Computed values

Compound	Symmetry	Case	Method	Remark	Result
AuC4N3	Ima2	-	DFT (LDA)	-	harmonic mean of the directional hole effective masses 1.829 m_0
Hg3Al3S3I2Br	P31m	-	DFT (PBEsol)	-	crystal density 5.492 g cm⁻³; mean nearest-neighbour distance 2.589 Å; unit-cell edge length a 6.386 Å; c 9.525 Å; average Br nearest-neighbor distance 2.234 Å; average I nearest-neighbor distance 2.462 Å
Zr2PdSi2	Immm, no. 71	-	DFT (r2SCAN)	-	lowest zone-centre optic mode frequency (negative when imaginary) 137.1 cm⁻¹
K3Ag3AsP	R3m, no. 160	-	PET-MAD-S 1.6 (machine-learned potential)	-	isotropic shear modulus μ (Hill approximation) 11.12 GPa; E_VRH 29.25 GPa; maximum phonon frequency at Γ (simulation cell) 308.8 cm⁻¹; mixing energy relative to K3Ag3P2 and K3Ag3As2 in the R-3m structure 0.931 meV per atom; ν_H 0.316; longitudinal wave velocity of the polycrystalline aggregate 3.140 km s⁻¹
BaCaZnBi2	Cmc21, no. 36	+1.5% biaxial strain in the (001) plane	DFT (r2SCAN)	-	strain energy per atom 3.991 meV per atom; average in-plane stress (tensile positive) 1.255 GPa
Ga3AlAsP3	Pmm2	-	PBE0	-	calculated direct gap E_g,dir 2.869 eV
MgZnCdO3	P1, no. 1	-	DFT (PBEsol)	-	lowest zone-centre optic mode frequency (negative when imaginary) 68.92 cm⁻¹
PbSiAs2	I-42d, no. 122	-	DFT (r2SCAN)	without LO-TO splitting	maximum zone-center phonon frequency (no LO-TO splitting) 398 cm⁻¹